Simulation summary

We ran r2SCAN meta-GGA on interstitial H in zinc-blende GaSb in F-43m (charge +1, C3v symmetry, atom: the defect's H, with 1 Sb and 1 Ga as neighbours) and found that its bond angle Sb-H-Ga is 179 degrees.